a single Rh adatom on bare wurtzite ZnO(10-10) by transition-state theory on PBEsol with r2SCAN+rVV10's prefactor (remark: the same calculation in r2SCAN+rVV10 missed its lab check on barriers) => single-path hopping rate in the most favorable direction at 25 °C 490000 s⁻¹, single-path hopping rate in the most favorable direction at 100 °C 1e+07 s⁻¹, single-path hopping rate in the most favorable direction at 250 °C 3.2e+08 s⁻¹, single-path hopping rate in the most favorable direction at 400 °C 2.2e+09 s⁻¹